First-principles data

[RPBE on rescaled PBEsol geometries] CoSi2 (cobalt disilicide), close-packed B-type step (triangular microfacet) on the (111) surface, fluorite-type, no reconstruction, one-trilayer-high step from the (221) vicinal surface, 10.8 Å wide terraces with full Si-Co-Si termination, edge termination ranked third in stability by PBEsol at the midpoint of the chemical potential range, minimum coordination number 4 (on Co), Si-deficient by 1 atom per period with respect to the crystal and its terraces (remark: the same calculation in r2SCAN+rVV10 missed its lab check): step energy per repeat unit at the midpoint of the pure-element chemical potential limits = 1177 meV, step energy per unit length at chemical potentials midway between the pure-element limits = 309.0 meV/Å, step formation energy per period in the Co-rich limit (μ_Co of pure Co) = 859 meV, step formation energy per period in the Si-rich limit (μ_Si of pure Si) = 1495 meV